Computed values

Crystal, Case, Functional, Remark, Result
amorphous gallium zinc oxide with an atomic Ga:Zn ratio of 2:1, "O atom (bonded to 2 Ga and 1 Zn; 2.79 Å from the defect) at interstitial H (charge -1; as a hydroxyl; nearest metals Ga at 2.5 Å, Ga at 2.5 Å, Ga at 2.6 Å, Ga at 3.0 Å and Ga at 3.1 Å)", r2SCAN meta-GGA, such values missed their lab check; a learned potential made the glass; metals trap two of the electrons; includes a lasting rearrangement of the glass, C_Q(¹⁷O) 5.45 MHz; quadrupolar asymmetry 0.41
amorphous indium zinc oxide with an atomic In:Zn ratio of 1:5, "O atom (neighbours Zn at 1.90 Å (which has 4 O), Zn at 1.93 Å (4 O), Zn at 1.97 Å (3 O), In at 2.22 Å (6 O); 3.11 Å from the defect) at interstitial H (charge -1; as H on metal; nearest metals Zn at 1.6 Å, In at 1.9 Å, Zn at 2.2 Å, Zn at 3.1 Å and In at 3.2 Å)", LAK on r2SCAN geometries, such values missed their lab check; a learned potential made the glass; usually not the lowest form at this charge; includes a lasting rearrangement of the glass, C_Q(¹⁷O) -1.99 MHz; quadrupolar asymmetry 0.76
amorphous phase of In-Ga-Zn-O with 3:2:1 cation stoichiometry, "O atom (bonded to 2 In and 1 Ga at 1.82 to 2.19 Å), pristine, quenched model 7", HSE06 on r2SCAN geometries, such values missed their lab check; a learned potential made the glass, C_Q(¹⁷O) 3.78 MHz
amorphous phase of In-Ga-Zn-O with 5:1:6 cation stoichiometry, "O atom (bonded to 4 Zn; 3.19 Å from the defect) at an O vacancy holding one H (charge -1; as H on metal; the missing O was bonded to 2 In and 2 Zn; nearest metals Zn at 2.0 Å, In at 2.0 Å, Zn at 2.2 Å, In at 2.4 Å and Zn at 3.1 Å)", LAK on r2SCAN geometries, "such values missed their lab check; a learned potential made the glass; it may ionize in a larger cell; metals trap two of the electrons, and in HSE06 such forms are almost never as stable as charge +1; the sign means little, as η is near 1", C_Q(¹⁷O) -2.04 MHz
amorphous gallium zinc oxide with an atomic Ga:Zn ratio of 5:1, "O atom (bonded to 3 Ga and 1 Zn; 3.33 Å from the defect) at interstitial H (charge +1; as a hydroxyl; nearest metals Ga at 2.3 Å, Zn at 2.4 Å, Zn at 2.8 Å, Ga at 3.0 Å and Ga at 3.3 Å)", r2SCAN meta-GGA, such values missed their lab check; a learned potential made the glass, C_Q(¹⁷O) -1.94 MHz; quadrupolar asymmetry 0.76
amorphous indium gallium oxide with an atomic In:Ga ratio of 1:5, "O atom (bonded to 3 Ga; 3.81 Å from the defect) at interstitial H (charge -1; as a hydroxyl; nearest metals Ga at 2.6 Å, In at 2.7 Å, Ga at 2.8 Å, Ga at 2.9 Å and Ga at 3.2 Å)", LAK on r2SCAN geometries, "such values missed their lab check; a learned potential made the glass; metals trap two of the electrons, and in HSE06 such forms are almost never as stable as charge +1; includes a lasting rearrangement of the glass", C_Q(¹⁷O) 4.20 MHz
amorphous phase of In-Ga-Zn-O with 2:3:1 cation stoichiometry, "O atom (bonded to 3 In and 1 Ga at 1.99 to 2.18 Å), pristine, quenched model 5", HSE06 on r2SCAN geometries, such values missed their lab check; a learned potential made the glass, C_Q(¹⁷O) 0.97 MHz
amorphous form of Ga2O3, "O atom (bonded to 3 Ga; 2.76 Å from the defect) at interstitial H (charge +1; as a hydroxyl; nearest metals Ga at 2.4 Å, Ga at 2.4 Å, Ga at 2.5 Å, Ga at 2.5 Å and Ga at 2.6 Å)", LAK on r2SCAN geometries, such values missed their lab check; a learned potential made the glass, C_Q(¹⁷O) 4.32 MHz
amorphous indium zinc oxide with an atomic In:Zn ratio of 2:1, "O atom (bonded to 3 In; 3.39 Å from the defect) at an O vacancy (charge +2; the missing O was bonded to 4 In and 1 Zn; nearest metals In at 2.3 Å, In at 2.3 Å, Zn at 2.4 Å, In at 2.4 Å and In at 2.5 Å)", HSE06 on r2SCAN geometries, such values missed their lab check; a learned potential made the glass, C_Q(¹⁷O) 4.04 MHz
amorphous In-Ga oxide (In:Ga = 2:1), "O atom (bonded to 2 In; to 3 In without the defect; 3.02 Å from the defect) at interstitial H (charge -1; as a hydroxyl; nearest metals Ga at 2.5 Å, In at 2.5 Å, In at 2.9 Å, In at 2.9 Å and Ga at 2.9 Å)", HSE06 on r2SCAN geometries, "such values missed their lab check; a learned potential made the glass; metals trap two of the electrons, and in HSE06 such forms are almost never as stable as charge +1; includes a lasting rearrangement of the glass", C_Q(¹⁷O) 4.39 MHz
amorphous phase of In-Ga-Zn-O with 1:1:2 cation stoichiometry, "O atom (bonded to 1 In, 1 Ga and 2 Zn at 1.87 to 2.17 Å), pristine, quenched model 8", HSE06 on r2SCAN geometries, such values missed their lab check; a learned potential made the glass, C_Q(¹⁷O) 2.05 MHz
amorphous phase of In-Ga-Zn-O with 1:3:6 cation stoichiometry, "O atom (bonded to 4 Zn; 2.51 Å from the defect) at interstitial H (charge +1; as a hydroxyl; nearest metals Ga at 2.2 Å, Zn at 2.3 Å, Zn at 2.3 Å, Zn at 2.7 Å and Zn at 2.8 Å)", HSE06 on r2SCAN geometries, such values missed their lab check; a learned potential made the glass; includes a lasting rearrangement of the glass, C_Q(¹⁷O) 1.39 MHz
amorphous gallium zinc oxide with an atomic Ga:Zn ratio of 1:5, "O atom (bonded to 1 Ga and 3 Zn; 3.32 Å from the defect) at an O vacancy (charge 0; the missing O was bonded to 4 Zn; nearest metals Zn at 1.6 Å, Zn at 1.7 Å, Zn at 1.7 Å, Zn at 2.0 Å and Zn at 3.1 Å)", LAK on r2SCAN geometries, such values missed their lab check; a learned potential made the glass, C_Q(¹⁷O) 3.04 MHz
amorphous In-Ga oxide (In:Ga = 3:1), "O atom (bonded to 2 In and 1 Ga; 3.00 Å from the defect) at an O vacancy (charge 0; the missing O was bonded to 2 In and 1 Ga; nearest metals In at 1.6 Å, Ga at 1.6 Å, In at 2.3 Å, In at 3.2 Å and Ga at 3.5 Å)", r2SCAN meta-GGA, such values missed their lab check; a learned potential made the glass, C_Q(¹⁷O) 4.93 MHz; quadrupolar asymmetry 0.50
amorphous form of InGaZnO4, "O atom (bonded to 4 In; 3.67 Å from the defect) at an O vacancy with one H 4.1 Å away (charge -1; as H on metal; the missing O was bonded to 2 Ga and 1 Zn; the metals nearest to the vacant site are In at 2.0 Å, In at 2.1 Å, In at 2.4 Å, Ga at 2.8 Å and Ga at 3.5 Å)", HSE06 on r2SCAN geometries, "such values missed their lab check; a learned potential made the glass; it may ionize in a larger cell; metals trap two of the electrons, and in HSE06 such forms are almost never as stable as charge +1", C_Q(¹⁷O) -1.19 MHz
amorphous In2O3, "O atom (bonded to 4 In; to 3 In without the defect; 2.72 Å from the defect) at an O vacancy (charge 0; the missing O was bonded to 3 In; nearest metals In at 1.9 Å, In at 2.0 Å, In at 2.3 Å, In at 2.5 Å and In at 3.4 Å)", HSE06 on r2SCAN geometries, such values missed their lab check; a learned potential made the glass; it may ionize in a larger cell; includes a lasting rearrangement of the glass, C_Q(¹⁷O) 4.23 MHz